First-principles data

With MACE-MPA-0 (machine-learned potential), we obtain for a (112̄0) slab of SrCuBi in P6₃/mmc, No. 194 (slab thickness = 4.6 Å) a γ_surf of 0.61 J/m².
Calculations on Bi substituting for Ca in CaWO4 in I41/a (1 in 8) with r2SCAN yield a substitution energy E_sub of 7.06 eV.
Calculations on a (100) slab of WVO₄ in Pmn2₁, No. 31 (slab thickness = 5.6 Å) with HSE06 yield an EA of 3.76 eV.
With PET-OMAD-S (machine-learned potential), we obtain for SrRhZn in P4/nmm a bulk modulus B0 of 36 GPa.
With r2SCAN+SOC, we obtain for a (110) slab of CaYAuGe in F4̄3m, No. 216 (slab thickness = 10.1 Å) a work function φ of 3.29 eV.
With PBEsol, we obtain for the Ti_Ta defect in TaWGe in P31m, No. 157 (substitution level 1/9) a N(E) within ~0.4 eV of EF of 0.456 states/eV per atom.
Calculations on a (101) slab of Ag₃Cu₂ in P4/mmm, No. 123 (slab thickness = 11.1 Å) with HISS (remark: doubtful: it includes the strain energy of another functional's geometry) yield a γ_surf of 1.10 J/m².
With HSE06, we obtain for the Ta_U defect in high-pressure UO₃ (substitution level 1/8) (remark: doubtful) a theoretical largest gap near EF of 2.183 eV. In experiments on undoped UO3 (phase not stated), the band gap is 2.3 eV.